elementary step CH3CH2OH* ⟶ CH3CHOH* + H* on a Ru(0001) surface precovered with 2,4-dimethylpentadienyl (C7H11) at 1.3 nm⁻², 1.59 nm² cell, dmpd: 2,4-dimethylpentadienyl by RPBE//rev-vdW-DF2 (remark: the clean surface's cell may differ in width) -> energy of the transition state less that on the clean surface, both relative to the gas 0.22 eV
the reaction Co(tmeda)Cl* → CoCl* + tmeda* on Co/Si-terminated CoSi(100) precovered with 15.4 Si per nm², 1.56 nm² cell, tmeda: tetramethylethylenediamine by r2SCAN+rVV10//rev-vdW-DF2 (remark: the same calculation in rev-vdW-DF2 missed its lab check on clean surfaces' barriers; the saddle has no imaginary mode on a rigid slab; the surface itself rearranges; the layer is metastable; a lower path, on which other bonds change too, may exist; the clean surface was searched harder than the layer; DFT didn't follow the whole path; the saddle is mainly another motion than the bond's breaking; the slab's lower magnetic state isn't used; it binds differently on the clean surface; the clean surface's cell may differ in width) -> energy of the transition state less that on the clean surface, both relative to the gas 1.19 eV
reaction Ru(tmm)(CO)3* → Ru(CO)3* + tmm* on Al-terminated RuAl(100) precovered with 3.1 CH3CH(CH2)CH3 per nm², 1.61 nm² cell, tmm: trimethylenemethane by RPBE//rev-vdW-DF2 (remark: only an estimate, as no saddle converged; the clean surface's value is doubtful) -> energy of the transition state less that on the clean surface, both relative to the gas 4.56 eV
reaction SiH4* + Cl* → SiH3* + HCl* on Si-terminated tetragonal MoSi2(112) precovered with 8.1 Cl per nm², supercell area of 1.24 nm² by RPBE//rev-vdW-DF2 (remark: the layer has a lower arrangement that the search missed; the barrier may be too high, as the path starts above the reactants' lowest state; the surface itself rearranges; the layer rearranges into a higher form than its reference, and a lower one may exist; may include a further rebuilding of the surface) -> energy of the transition state less that on the clean surface, both relative to the gas 2.56 eV
elementary step *CH3CH2I → *C2H5 + *I on Ir(111) in the presence of 1.9 adsorbed MeCp per nm², supercell area of 1.61 nm² by r2SCAN+rVV10//rev-vdW-DF2 (remark: the same calculation in rev-vdW-DF2 missed its lab check on clean surfaces' barriers; the clean surface's cell may differ in width; further bonds break past the saddle) -> energy of the transition state less that on the clean surface, both relative to the gas 0.44 eV
reaction Rh(acac)(cod)* → Rh(cyclo[CCH2CH2CHCHCH2CH2CH])(acac)* + H* on Rh(211) precovered with 5.6 Al per nm², 1.78 nm² cell, acac: acetylacetonate, cod: 1,5-cyclooctadiene by r2SCAN+rVV10//rev-vdW-DF2 (remark: the same calculation in rev-vdW-DF2 missed its lab check on clean surfaces' barriers; the clean surface was searched harder than the layer; the slab's lower magnetic state isn't used) -> energy of the transition state less that on the clean surface, both relative to the gas 0.90 eV
the reaction N2O* → NO* + N* on Mo(110) precovered with 2.9 (CH3)3CN per nm², 1.75 nm² cell by RPBE//rev-vdW-DF2 (remark: the clean surface's cell may differ in width; the clean surface's value is doubtful) -> energy of the transition state less that on the clean surface, both relative to the gas 0.20 eV
reaction Ti(N(CH3)2)2Cl2* → Ti(N(CH3)2)2Cl* + Cl* on Si-terminated C54-TiSi2(111) precovered with 7.3 CH3 per nm², supercell area of 1.36 nm² by rev-vdW-DF2 (remark: this method missed its lab check on clean surfaces' barriers; the layer has a lower arrangement that the search missed; the surface itself rearranges; counts from the reactant's rearranged layer; the top may be too high, as its layer is in a higher form than the reactant's; may include a further rebuilding of the surface; it binds differently on the clean surface) -> energy of the transition state less that on the clean surface, both relative to the gas 2.02 eV
surface reaction Si3H8_ad → SiH3SiHSiH3_ad + H_ad on Si-terminated Mo3Si(110) in the presence of 17.0 coadsorbed O per nm², supercell area of 1.35 nm² by rev-vdW-DF2 (remark: this method missed its lab check on clean surfaces' barriers; the layer has a lower arrangement that the search missed; the saddle has no imaginary mode on a rigid slab; the surface itself rearranges; counts from the reactant's rearranged layer; the top may be too high, as its layer is in a higher form than the reactant's; the search may have missed a lower arrangement of the layer; may include a further rebuilding of the surface; it binds differently on the clean surface) -> energy of the transition state less that on the clean surface, both relative to the gas 2.59 eV
surface reaction AlH(CH3)2_ad → Al(CH3)2_ad + H_ad on Al-terminated Al3Ta(110) in the presence of 7.2 coadsorbed Br per nm², supercell area of 1.4 nm² by RPBE//rev-vdW-DF2 (remark: the layer has a lower arrangement that the search missed; the barrier may be too high, as the path starts above the reactants' lowest state; the saddle has no imaginary mode on a rigid slab; the surface itself rearranges; counts from the reactant's rearranged layer; the top may be too high, as its layer is in a higher form than the reactant's; may include a further rebuilding of the surface; it binds differently on the clean surface) -> energy of the transition state less that on the clean surface, both relative to the gas 1.74 eV
reaction Cu(Me-amd)* → Cu* + Me-amd* on Al-terminated θ-CuAl2(001) precovered with 2.7 CH3CH(CH2)CH3 per nm², 1.46 nm² cell, Me-amd: N,N'-dimethylacetamidinate by RPBE//rev-vdW-DF2 (remark: the saddle has no imaginary mode on a rigid slab; the surface itself rearranges; the search may have missed a lower arrangement of the layer; the clean surface was searched harder than the layer) -> energy of the transition state less that on the clean surface, both relative to the gas 0.86 eV
reaction Si3H8* → SiH3SiHSiH3* + H* on Si-terminated IrSi(011) (axes b < a < c) precovered with 2.5 CH2CHCH2 per nm², supercell area of 1.57 nm² by RPBE//rev-vdW-DF2 (remark: the layer rearranges into a higher form than its reference, and a lower one may exist; it binds differently on the clean surface; the clean surface's value is doubtful) -> energy of the transition state less that on the clean surface, both relative to the gas 1.63 eV
reaction Si2H6* + F* → SiH3SiH2* + HF* on Si-terminated tetragonal WSi2(112) precovered with 14.5 F per nm², supercell area of 1.24 nm² by rev-vdW-DF2 (remark: this method missed its lab check on clean surfaces' barriers; the layer has a lower arrangement that the search missed; the surface itself rearranges; the layer rearranges into a higher form than its reference, and a lower one may exist; may include a further rebuilding of the surface) -> energy of the transition state less that on the clean surface, both relative to the gas 1.98 eV
surface step Ni(CO)* → Ni* + CO* on the Si-terminated (111) facet of NiSi2 at 10.4 Si/nm² precoverage, supercell area of 1.15 nm² by RPBE//rev-vdW-DF2 (remark: the surface itself rearranges; it binds differently on the clean surface; the clean surface's value is doubtful) -> energy of the transition state less that on the clean surface, both relative to the gas 0.55 eV
reaction SiH4* → SiH3* + H* on Si-terminated MnP-type RhSi(011) (axes b < a < c) precovered with 12.6 Si per nm², supercell area of 1.58 nm² by optB88-vdW//rev-vdW-DF2 (remark: the same calculation in rev-vdW-DF2 missed its lab check on clean surfaces' barriers; the search may have missed a lower arrangement of the layer; it binds differently on the clean surface) -> energy of the transition state less that on the clean surface, both relative to the gas 0.46 eV
reaction Ni(iPr-amd)2* → Ni(CH3CH(CH3)NC(CH2)NCH(CH3)CH3)(iPr-amd)* + H* on Ni/Si-terminated NiSi(111) precovered with 3.9 CH3 per nm², 1.54 nm² cell, iPr-amd: N,N'-diisopropylacetamidinate by r2SCAN+rVV10//rev-vdW-DF2 (remark: the same calculation in rev-vdW-DF2 missed its lab check on clean surfaces' barriers; the surface itself rearranges; the layer rearranges into a higher form than its reference, and a lower one may exist; the clean surface was searched harder than the layer; it binds differently on the clean surface) -> energy of the transition state less that on the clean surface, both relative to the gas 2.78 eV